According to HSE06+D3(BJ)//r²SCAN+rVV10, the In_n cluster (n = 4) adsorbed on a 1T-phase HfS2 monolayer (most favorable adsorption geometry found, cluster unreacted with the surface) (remark: the same calculation in r2SCAN+rVV10 missed its lab check; a larger cell may hold a lower, longer shape; the program warned about an electronic state) has a binding energy per atom relative to isolated adatoms (positive = bound) of -0.17 eV, a per-atom atomisation energy of the adsorbed cluster into gas-phase atoms, leaving the clean slab of 2.12 eV and a ΔE of fission into supported clusters of size 2 and 2 of -0.27 eV.
At the DFT (PBEsol) level, a cluster of 4 platinum atoms on hydroxylated monoclinic HfO2(-111) with 2.3 terminal OH per nm² and 2.3 bridging OH per nm² (most favorable adsorption geometry found, cluster unreacted with the surface) (remark: the same calculation in r2SCAN+rVV10 missed its lab check) shows a binding energy per atom relative to isolated adatoms (positive = bound) of 0.35 eV, an energy required to detach a single atom from the cluster onto the bare surface as an isolated adatom of 1.02 eV and an E_form per atom (vs. bulk metal) of 1.90 eV.
According to r²SCAN+rVV10, adsorbed Zn cluster of size n = 3 on Mo(110) (most favorable adsorption geometry found, cluster unreacted with the surface) (remark: this method missed its lab check) has a binding energy per atom relative to isolated adatoms (positive = bound) of 0.17 eV, an energy required to detach a single atom from the cluster onto the bare surface as an isolated adatom of 0.29 eV, an E_form per atom (vs. bulk metal) of -0.39 eV and a per-atom atomisation energy of the adsorbed cluster into gas-phase atoms, leaving the clean slab of 2.08 eV.
At the DFT (PBEsol) level, a cluster of 4 Mn atoms on a WS2 monolayer (most favorable adsorption geometry found, cluster unreacted with the surface) (remark: the same calculation in r2SCAN+rVV10 missed its lab check) shows a binding energy per atom relative to isolated adatoms (positive = bound) of 0.91 eV and an energy required to detach a single atom from the cluster onto the bare surface as an isolated adatom of 1.26 eV.
At the rev-vdW-DF2 level, a 2-atom iron nucleus on the clean InP(110) surface (lowest-energy isomer located, incl. any surface reaction) (remark: the same calculation in r2SCAN+rVV10 missed its lab check; an atom lies within the surface; the lowest form lies wholly beneath the top layer; it reacts with the surface, and a lower structure may well be missing) shows a binding energy per atom relative to isolated adatoms (positive = bound) of 0.14 eV, an E_form per atom (vs. bulk metal) of 1.01 eV and a per-atom atomisation energy of the adsorbed cluster into gas-phase atoms, leaving the clean slab of 4.02 eV.
According to DFT (PBEsol), a 5-atom cobalt nucleus on the clean RuAl(110) surface (most favorable adsorption geometry found, cluster unreacted with the surface) (remark: the same calculation in r2SCAN+rVV10 missed its lab check) has a binding energy per atom relative to isolated adatoms (positive = bound) of 0.32 eV, an E_form per atom (vs. bulk metal) of 0.78 eV, a per-atom atomisation energy of the adsorbed cluster into gas-phase atoms, leaving the clean slab of 5.04 eV and a ΔE of fission into supported clusters of size 3 and 2 of 1.24 eV.
According to DFT (PBEsol), a cluster of 5 Mn atoms on α-cristobalite SiO2(101) terminated by 2.4 OSi(CH3)3 and 2.4 OH groups per square nanometer (most favorable adsorption geometry found, cluster unreacted with the surface) (remark: the same calculation in r2SCAN+rVV10 missed its lab check; an atom lies within the surface; may include a change of the surface itself; includes the cost of raising sunken adatoms to the surface; rests on an intact structure that is metastable against reacting with the surface) has a binding energy per atom relative to isolated adatoms (positive = bound) of 1.43 eV and an energy required to detach a single atom from the cluster onto the bare surface as an isolated adatom of 2.57 eV.
According to rev-vdW-DF2, a 5-atom magnesium nucleus on the clean MgO(100) surface (most favorable adsorption geometry found, cluster unreacted with the surface) (remark: the same calculation in r2SCAN+rVV10 missed its lab check; a larger cell may hold a lower, longer shape) has a binding energy per atom relative to isolated adatoms (positive = bound) of 0.19 eV, an energy required to detach a single atom from the cluster onto the bare surface as an isolated adatom of 0.27 eV, an E_form per atom (vs. bulk metal) of 0.82 eV, a per-atom atomisation energy of the adsorbed cluster into gas-phase atoms, leaving the clean slab of 0.55 eV and a ΔE of fission into supported clusters of size 3 and 2 of 0.72 eV.
At the HSE06+D3(BJ)//r²SCAN+rVV10 level, Re_4/β-Si3N4(10-10) with surface NH2 and NH densities of 4.5 and 4.5 nm⁻², respectively (most favorable adsorption geometry found, cluster unreacted with the surface) (remark: the same calculation in r2SCAN+rVV10 missed its lab check; may include a change of the surface itself; rests on an intact structure that is metastable against reacting with the surface) shows a binding energy per atom relative to isolated adatoms (positive = bound) of 2.99 eV, a per-atom atomisation energy of the adsorbed cluster into gas-phase atoms, leaving the clean slab of 3.75 eV and a ΔE of fission into supported clusters of size 2 and 2 of 5.25 eV.
According to r²SCAN+rVV10, adsorbed Zn cluster of size n = 4 on Rh(111) (most favorable adsorption geometry found, cluster unreacted with the surface) (remark: this method missed its lab check; a larger cell may hold a lower, longer shape; the slab's magnetism may be an artefact) has a binding energy per atom relative to isolated adatoms (positive = bound) of 0.12 eV, an energy required to detach a single atom from the cluster onto the bare surface as an isolated adatom of 0.15 eV, an E_form per atom (vs. bulk metal) of -0.54 eV, a per-atom atomisation energy of the adsorbed cluster into gas-phase atoms, leaving the clean slab of 2.22 eV and a ΔE of fission into supported clusters of size 2 and 2 of 0.30 eV.